First-principles data

compound	space group	functional	remark	enthalpy of mixing ΔH_mix from the Immm end members Pb₃SSe₂ and Sn₃SSe₂ [meV per atom]
Sn5PbS2Se4	C2/m	DFT-PBEsol	doubtful: the cell and its end members may not have kept one structure	0.652